{"formula": "substitutional Mo on a Ti site at the C54 TiSi2(001)/Si-terminated 3C-SiC(111) coincidence interface", "case": "lowest-energy configuration, one solute atom per 0.59 nm² of interface, 3:7 surface-cell coincidence, in-plane rotation of 10.7°, in-plane strains of 1.6% and 1% in SiC, a the shortest and c the longest lattice vector", "xc": "r2SCAN", "remark": "an idealized interface, with no sites tried inside the SiC", "shortest Mo-Si distance from the solute [angstrom]": 2.48, "shortest Mo-Ti distance from the solute [angstrom]": 2.92, "net Bader charge of the Mo solute [e]": 0.11, "Voronoi cell volume of the Mo solute [Å^3]": 14.0}